DFT results

Compound, Space group, System, Functional, Adsorption energy of H2O on a metal or metalloid ion [eV], Adsorption energy of NH3 on a metal or metalloid ion [eV], Adsorption energy of H2O on a metal or metalloid ion less that of NH3 [eV]
monoclinic CuGeTeO6, "C2, monoclinic", "(001)-oriented surface, on: cation", DFT-r2SCAN, -1.10, -1.58, 0.47
Nb2O5, P4/n, "(001) surface, on: cation", DFT-r2SCAN, -0.72, -0.83, 0.11